Computed values

We ran DFT-r2SCAN on the (111) facet of fluorite-type CoSi2 [Fm-3m] (d_slab = 9.3 Å) and found that its density of states N(E) averaged over approximately EF ± 0.2 eV is 0.651 states/eV per atom.

We ran r2SCAN+rVV10 on the (100) facet of lithium iron arsenide LiFeAs [P4/nmm] (d_slab = 9.3 Å) (remark: doubtful) and found that its work function Φ is 4.2 eV.